Computed values

With r²SCAN, we obtain for Fe6RhPd3 [C2/m] a formation enthalpy of -0.1 eV/atom.